| Crystal | Space group | Case | Theory | Remark | Surface formation energy [J m⁻²] |
|---|---|---|---|---|---|
| (100)-oriented tetragonal CuPSiZr surface | #129 | 5.3 Å film | DFT (PBEsol) | - | 2.10 |
| (100)-oriented monoclinic Hf2N2O surface | #12 | 11.1 Å film | optB88-vdW | doubtful: it includes the strain energy of another functional's geometry | 1.96 |